Simulation summary

| crystal | symmetry | system | method | remark | result |
|---|---|---|---|---|---|
| H-Ge(111) surface with each top Ge atom singly terminated | - | etch step (*Ge)SiHF2 + HF(g) + H2O(g) → *GeH + H2O(g) + SiHF3(g) (HF breaking the last Si-Ge back bond, with H2O as the proton's relay), 1.25 nm² surface cell | rev-vdW-DF2//r²SCAN+rVV10 | not checked against measurements; other bonds change too | reaction energy from separated reactants to separated products -1.14 eV; final-state energy relative to the separated reactants (products still adsorbed) -1.46 eV; ΔE for desorbing both volatile reaction products 0.32 eV |
| NbN | P-6m2 | Fe substitutional on Nb, rich limits from the elemental reference phases or the onset of spontaneous vacancy formation, neglecting secondary compound phases | r2SCAN meta-GGA | not checked against measurements | solution energy of Fe under Nb-rich conditions, relative to bulk Fe 2.78 eV; solution energy of Fe under N-rich conditions, relative to bulk Fe 0.13 eV |
| hafnon (HfSiO$_{4}$) | - | W at an interstitial site | r²SCAN with HSE06 band edges | a lower state may be missing; spin-orbit coupling matters here, and is left out; less sure for a partly filled d or f shell; an unsure finite-size correction; a charge may not be stable; the host's gap may be too narrow | E(+5/+4) - E$_{VBM}$ 2.51 eV; E$_{CBM}$ - E(+5/+4) 4.74 eV; E(+4/+3) - E$_{VBM}$ 2.62 eV; E$_{CBM}$ - E(+4/+3) 4.63 eV |
| polar orthorhombic (Pca21) Hf0.25Zr0.75O2 with Ca on 6.25% of the cation sites and compensating vacancies on 3.12% of the O sites | - | stress-free, one quasi-random Zr23Hf7Ca2O62 cell, single domain, axis 1 the long one and 3 along the polarization as counted from fluorite | HSE06 hybrid DFT | not checked against measurements | piezoelectric tensor component e$_{33}$ -0.96 C/m²; piezoelectric tensor component e$_{31}$ -1.26 C/m²; piezoelectric tensor component e$_{32}$ -1.56 C/m²; piezoelectric tensor component e$_{15}$ -0.24 C/m²; piezoelectric tensor component e$_{24}$ 0.52 C/m² |
| a single Ti adatom on Ru(0001) under 1.5% of biaxial compression | - | - | DFT (PBEsol) | the same calculation in r2SCAN+rVV10 missed its lab check on metal adatoms | adatom binding energy relative to the free atom (negative = bound) -6.661 eV |
| gaseous HfCl(NH3) | - | name: amminechlorohafnium | binary-encounter-Bethe (BEB) theory on Hartree-Fock orbitals with an ωB97M-V threshold | not checked against measurements; its ionization threshold is unsure | electron-impact ionisation rate coefficient for Maxwellian electrons at kT = 2 eV 3.6e-15 m³/s; electron-impact ionisation rate coefficient for Maxwellian electrons at kT = 3 eV 1.4e-14 m³/s; electron-impact ionisation rate coefficient for Maxwellian electrons at kT = 5 eV 4.7e-14 m³/s |
| TS1 (aqueous Si–O cleavage by HF$_{2}$⁻, Si(OSiH$_{3}$)F$_{2}$-OSiH$_{3}$ cluster model of SiO$_{2}$) | - | 2 further explicit waters, etchant at 1 mol/L, associative path; at this point: Si-F forms | ωB97M-V/SMD//B3LYP-D4 | - | WBI(Si–O_leaving) 0.75; IAO net charge q(Si) of the central atom 2.02 e; intrinsic atomic orbital (IAO) charge of the departing oxygen -1.02 e; WBI of the forming Si–F bond 0.18 |
| HfO2 | Pca21 | Mg on Hf's site next to Ta on Hf's site, charge 0, spin 1/2, about C1 symmetry, nucleus: O with 3 Hf at 2.01 to 2.22 Å, 2.58 Å from the atom with the most spin | DD-PBE0 on HSE06 geometries | this charge is never the stable one; the electron may be partly the host's own | a$_{iso}$(¹⁷O) -12.4 MHz; uniaxial hyperfine constant b of the oxygen-17 nucleus (A∥ = a + 2b) -12.8 MHz; quadrupolar coupling constant χ of oxygen-17 1.89 MHz; atomic spin population (Voronoi partitioning) 0.073 electrons |
| Bi3SbTe6 | R-3m | interstitial F, an ordered alloy | DD-RSH-CAM | a lower state may be missing; spin-orbit coupling matters here, and is left out; a charge may not be stable; this method missed its lab check | E(+1/-1) - E$_{VBM}$ 0.02 eV; E$_{CBM}$ - E(+1/-1) 0.54 eV |
| Ni2Si | Pnma | dissolved Ca, rich limits set by the pure elements or spontaneous vacancies, ignoring other compounds | RPBE on r²SCAN geometries | the same calculation in r2SCAN missed its lab check; this route is in doubt | equilibrium activation energy for diffusion by the Ni vacancy mechanism, relative to its most stable site (Ni-rich limit) 3.57 eV; equilibrium activation energy Q for diffusion via Ni vacancies in the Si-rich limit, measured from its lowest-energy site 1.40 eV |
| (10-10) surface of β-Si$_{3}$N$_{4}$ bearing 4.5 NH$_{2}$ and 4.5 NH per square nanometer | - | band of the N-H stretch of weakly hydrogen-bonded NH bonded to two Si (3 modes per cell) at the reacting site after the step N-H* + HfCl4 → N-HfCl3* + HCl, cell area 1.3 nm² | DFT (PBEsol) | the product may have lower forms | average interatomic distance in the bonds that stretch 1.027 Å |
| [Ti(C$_{7}$H$_{4}$O$_{3}$)(OH)$_{4}$]²⁻ anion in water | - | octahedral, singlet, ligand bound by 1 carboxyl O and 1 phenolic O; ligand, in any protonation state: salicylate | ωB97M-V/SMD//B3LYP-D4 with 12 explicit outer waters | - | sum of IAO charges on the outer-shell water molecules -0.55 e |
| Al3Sc | Pm-3m | randomly placed Ga atoms on Al sites, 25.0 per 100 lattice sites, or 33% of the Al sites, atoms at rest, averaged over directions | PBEsol + Kubo-Greenwood | the extrapolation to zero broadening is over 20% unsure | residual resistivity ρ$_{0}$ 5.4 μΩ cm; residual resistivity per unit defect concentration 0.22 μΩ cm per % of sites |
| reaction Ta((CH3)3CN)(N(CH3)2)N* + H* → Ta((CH3)3CN)N* + HN(CH3)2* on N-terminated ε-TaN(10-11) | - | - | RPBE//rev-vdW-DF2 | the saddle is only one stage's, and another may be higher; DFT didn't follow the whole path | energy barrier measured from the isolated adsorbed reactants 1.87 eV |
| Si0.5Ge0.5(100)-(2×1), with one H on each dimer atom | - | etch step (*Ge)2(*SiH)Ge• + HF(g) → (*Ge)2(*SiH)GeF + H(g) (the dangling bond taking F from HF), 1.22 nm² cell | RPBE//r²SCAN+rVV10 | not checked against measurements; one random arrangement of the alloy | reaction energy from separated reactants to separated products 1.27 eV |
| amorphous Al$_{2}$O$_{3}$ capacitor with Mo(110) electrodes and 6.2 excess O atoms per nm² | - | O atom (bonded to 3 Al at 1.73 to 1.90 Å; bonded to the added Al; 2.8 Å into the amorphous Al2O3 from the electrode's outer plane) at Al on Mo's site (1.0 Å outside the electrode's outer plane) in a stack | PBEsol ΔSCF on r²SCAN geometries | atoms' shifts narrowly missed their lab check; one small model of the interface; the stack has a lower, rebuilt form; the oxide's binding energies are probably too high | O 1s BE (vs. E$_{F}$, calibrated to one measured line) 531.62 eV |
| Si(111) surface with each topmost Si atom capped by a single OH | - | etch step (*Si)3Si(OH) + HCl(g) → (*Si)2SiCl(OH) + *SiH (HCl breaking the Si-Si back bond), 1.15 nm² surface cell | HSE06-D3(BJ)//r²SCAN+rVV10 with a ωB97M-V cluster correction | not checked against measurements | product energy minus the sum of the isolated reactant energies -0.20 eV |
| reaction Ti(CH3)Cl3* → TiCl3* + CH3* on Al-terminated γ-TiAl(110) precovered with 3.7 CH3CH(CH2)CH3 per nm² | - | surface cell area 1.37 nm² | harmonic transition-state theory on RPBE//rev-vdW-DF2 | the saddle has no imaginary mode on a rigid slab; the layer rearranges into a higher form than its reference, and a lower one may exist; may include a further rebuilding of the surface; any barrier to entering the layer is left out; may be too fast, as any rise to the separated fragments isn't counted | log10(reaction probability per collision from the gas) at 300 °C, site blocking by the layer ignored -30.4 |
| Sn diffusion along the Σ5 (210)[001] symmetric tilt grain boundary in fcc Rh | - | - | DFT (PBEsol) | the same calculation in r2SCAN missed its lab check | ΔE$_{seg}$ (reference: most stable solute site in bulk Rh, negative = segregation favored) -0.69 eV |
| CuAu-I ordered GaInAs$_{2}$ | P-4m2 | S–H defect pair (S$_{As}$–H$_{i}$), atomically ordered alloy, global-minimum geometry for each charge state q | DD-r²SCAN | the pair may not be bound; not checked against measurements | lowest eigenvalue of the elastic dipole tensor in charge state +2, with the Fermi level at the VBM (positive for lattice expansion) 1.3 eV; intermediate principal value of the elastic dipole tensor (positive = expansive) for charge state +2, Fermi level at the VBM 5.6 eV; largest elastic dipole eigenvalue at charge +2, Fermi energy at the valence-band maximum (positive if the lattice expands) 10.9 eV |
| gaseous SbHBr | - | name: bromohydridoantimony | G0W0@ωB97X-D3(BJ)//ωB97X-D3(BJ) | not checked against measurements | IE of occupied level 1, numbered from the top with degenerate levels merged 8.5 eV; IE of occupied level 2, numbered from the top with degenerate levels merged 10.1 eV; IE of occupied level 3, numbered from the top with degenerate levels merged 10.3 eV; IE of occupied level 4, numbered from the top with degenerate levels merged 10.9 eV; IE of occupied level 5, numbered from the top with degenerate levels merged 11.4 eV; IE of occupied level 6, numbered from the top with degenerate levels merged 12.6 eV |
| indium zinc oxide (amorphous, 1 In per 2 Zn) | - | O atom (bonded to 2 In and 2 Zn; 2.63 Å from the defect) at an O vacancy (charge +2; the missing O was bonded to 4 Zn; nearest metals Zn at 2.0 Å, Zn at 2.1 Å, Zn at 2.3 Å, Zn at 2.5 Å and Zn at 3.5 Å) | LAK on r²SCAN geometries | such values missed their lab check; a learned potential made the glass; includes a lasting rearrangement of the glass | ¹⁷O C_Q -1.79 MHz |
| reaction Al(EtCp)Cl2* → Al(EtCp)Cl* + Cl* on Al-terminated NiAl(100) | - | - | r²SCAN+rVV10//rev-vdW-DF2 | the same calculation in rev-vdW-DF2 missed its lab check | TS energy vs. gas-phase reactant -2.98 eV |
| ZrSiO4 | I41/amd | P on Si's site next to a vacancy of Zr, charge -1, atom: O with 1 O at 1.49 Å and 1 Si at 1.70 Å, 1.9 Å from the defect | HSE06 ΔSCF on r²SCAN geometries | such values missed their lab check | O 1s core-level shift relative to the perfect crystal 1.98 eV |